Computed values

gamma-zirconium monohydride (space group P4₂/mmc)
functional: DFT (r2SCAN)
states at the Fermi level: 0.43 per eV per atom

Dy₂Mn₁₂P₇ (space group P6̄)
functional: DFT (r2SCAN)
states at the Fermi level: 0.53 per eV per atom

TiPd₆Au₂ (space group Fmmm)
functional: DFT (r2SCAN)
states at the Fermi level: 0.43 per eV per atom

NbCo₆Al₅ (space group Cmmm)
functional: DFT (r2SCAN)
states at the Fermi level: 0.34 per eV per atom

TiPd₂Zn (space group I4/mmm)
functional: DFT (r2SCAN)
states at the Fermi level: 0.32 per eV per atom

Sr₃Mg₂Cu₄ (space group C2/m)
functional: DFT (r2SCAN)
states at the Fermi level: 0.50 per eV per atom

Y₆SnTe₃S₂ (space group C2/m)
functional: r²SCAN+rVV10
states at the Fermi level: 0.42 per eV per atom

TaVWMo (space group F4̄3m)
functional: DFT (r2SCAN)
states at the Fermi level: 0.85 per eV per atom

Sn₃Te₂Se (space group C2/c)
functional: r²SCAN+rVV10
states at the Fermi level: 0.006 per eV per atom

Ni₅AlP (space group P4/mmm)
functional: DFT (r2SCAN)
states at the Fermi level: 0.15 per eV per atom

Er₂Ni₂Al (space group Immm)
functional: DFT (r2SCAN)
states at the Fermi level: 0.54 per eV per atom

Ni₅PdSbTe₂ (space group I4mm)
functional: DFT (r2SCAN)
states at the Fermi level: 0.50 per eV per atom

ZrRhIrPt (space group Pmmm)
functional: DFT (r2SCAN)
states at the Fermi level: 0.50 per eV per atom

InCrTe₄ (space group C2/m)
functional: r²SCAN+rVV10
states at the Fermi level: 0.54 per eV per atom

Mg₂Rh₃Sn (space group Cmmm)
functional: DFT (r2SCAN)
states at the Fermi level: 0.26 per eV per atom

Sc₆RuRh₅ (space group Cmmm)
functional: DFT (r2SCAN)
states at the Fermi level: 0.24 per eV per atom

Sr6Mg7 (space group R-3m)
functional: DFT (r2SCAN)
states at the Fermi level: 0.84 per eV per atom

Sc3NiAu2Zn3 (space group P-62m)
functional: DFT (r2SCAN)
states at the Fermi level: 0.69 per eV per atom

Ca5In2 (space group Ibam)
functional: DFT (r2SCAN)
states at the Fermi level: 0.28 per eV per atom

V₆Au (space group R3̄)
functional: DFT (r2SCAN)
states at the Fermi level: 0.84 per eV per atom

SrNi₂Ga₃ (space group Cmcm)
functional: DFT (r2SCAN)
states at the Fermi level: 0.49 per eV per atom

Y₂Cu₂Zn₁₅ (space group R3̄m)
functional: DFT (r2SCAN)
states at the Fermi level: 0.35 per eV per atom

MnCoRhAl (space group F4̄3m)
functional: DFT (r2SCAN)
states at the Fermi level: 0.32 per eV per atom

Ti₈In₄CN₃ (space group P3̄m1)
functional: DFT (r2SCAN)
states at the Fermi level: 0.54 per eV per atom